Crystal, Case, Functional, Remark, Intensity-weighted centroid of the harmonic frequencies [1/cm]
2×1-reconstructed (100) face of silicon with one hydrogen atom chemisorbed on every dimer atom, "band of the umbrella of CH3 bonded to N (3 modes per cell) at the reacting site after the step Si-H* + Hf(NEtMe)4 → Si-Hf(NEtMe)3* + HNEtMe, cell area 1.2 nm²", r²SCAN+rVV10, the product may have lower forms, 1436